First-principles data

| compound | case | functional | remark | ⁴⁷Ti Fermi contact term a_iso [MHz] | A_dip(⁴⁷Ti) (A∥ = A_iso + 2A_dip) [MHz] | quadrupole coupling constant eQV_zz/h for titanium-47 [MHz] | N↑ − N↓ in the atom's Voronoi cell [electrons] |
|---|---|---|---|---|---|---|---|
| anatase TiO2 | Y_{Ti} center, charge 0, spin 1/2, about C2v symmetry, nucleus: Ti with 6 O at 1.82 to 2.14 Å, 2.14 Å from the atom with the most spin, mean of 2 alike | PBEsol on HSE06 geometries | a lower, rearranged state exists | 2.35 | -0.08 | 26.8 | -0.019 |